First-principles data

Calculations on nitrogen vacancy (V_N) in the vicinity of the Si₂N₂O/Si(001) interface (3.3 Å from interface 1 in a-Si₂N₂O, coordinated by 3 Si) with r²SCAN (remark: one site in one model; one charge is only metastable; the same calculation in HSE06 missed its lab check) yield a 0/-1 trap level above the silicon valence band edge of 0.82 eV.
With HSE06, we obtain for a near-interface Pt–H complex (Pt on the Si site) in Si₃N₄/Si(001) (distance from interface 1 into the Si: 3.9 Å) (remark: one site in one model; one charge is only metastable; not checked against measurements) a -1/-2 trap level above the silicon valence band edge of 1.34 eV.
Calculations on interstitial H near the interfaces of the HfO₂/SiO₂ stack on Si(001) (d = 1.3 Å into a-SiO₂ from interface #1, Si(001) (upper face)/SiO₂, CN = 1 (to Si) for q = +1, CN = 1 (to Si) for q = -1) with r²SCAN (remark: one site in one model; a metastable level in HSE06; its rebonding leaves an atom further out short of a bond; not converged with the cell's size; the same calculation in HSE06 missed its lab check) yield a +1/0 trap level above the silicon valence band edge of 0.17 eV.
With HSE06, we obtain for near-interfacial V_O (Cl added) in HfO₂/Si(001) (0.3 Å into the amorphous HfO₂ from interface 1, the upper (001) face of silicon against HfO₂) (remark: one site in one model; one charge is only metastable; the defect moves or rebonds away from this site; includes a wider rearrangement of the stack; this method missed its lab check) a +1/-1 trap level above the silicon valence band edge of 1.33 eV.
With TASK, we obtain for a 4H-decorated Si vacancy near the Si₄O₅N₂/Si(001) interface (distance from interface 1 into the Si: 1.0 Å) (remark: one site in one model; one charge is only metastable; the defect moves or rebonds away from this site; the same calculation in HSE06 missed its lab check) a +1/0 trap level above the silicon valence band edge of -1.57 eV.
Calculations on Al on Si's site with added H near the interface of SiO2 on Si(001) (3.6 Å into the Si from interface 1) with r²SCAN (remark: one site in one model; one charge is only metastable; the passivant doesn't stay bonded at the defect; the same calculation in HSE06 missed its lab check) yield a 0/-2 trap level above the silicon valence band edge of 1.26 eV.
Calculations on interstitial hydrogen near the interface between Al₂O₃ and Si(001) (3.7 Å into Si from interface 1, upper Si(001)/Al₂O₃ interface, 2 Si bonds at q = +1, 1 Si bonds at q = -1) with HISS (remark: one site in one model; its depth differs with its charge; the same calculation in HSE06 missed its lab check) yield a +1/0 trap level above the silicon valence band edge of 1.00 eV.
Calculations on an O vacancy near the interface of Hf₀.₅Zr₀.₅O₂ on SiO₂ on Si(001) (lower Si(001)/a-SiO₂ interface (interface 4), 2.6 Å into the a-SiO₂, site bonded to 2 Si) with TASK (remark: one site in one model; includes a wider rearrangement of the stack; not converged with the cell's size; the same calculation in HSE06 missed its lab check) yield a +2/0 trap level above the silicon valence band edge of 0.05 eV.